DFT results

Compound, Case, Method, Remark, E_form from bulk monoclinic P21/c and free molecular H2O at 0 K [meV per cation]
a free-standing (100) film of 6 cation layers cut from non-polar orthorhombic (Pbcn) ZrO2, "indexed on a 5.0 × 5.6 × 5.2 Å cell, with 1 H2O taken up on each face per 29 Å² cell", PBEsol on r²SCAN+rVV10 geometries, not checked against measurements; the Pbcn crystal isn't quite a minimum, 385.6